Calculated properties

## monoclinic ZrO2, tantalum-lanthanum pair (Ta_Zr–La_Zr), charge -1, spin 1/2, about C1 symmetry, nucleus: Zr with 7 O at 2.02 to 2.29 Å, 3.96 Å from the atom with the most spin
r2SCAN on HSE06 geometries results
remark: hardly checked against measurements for such a metal; the isotropic part is numerically unsure by about 3 MHz; the isotropic part lacks core polarization; in a test radical the isotropic part was over 25% off the all-electron value
isotropic ⁹¹Zr HFCC: 5.52 MHz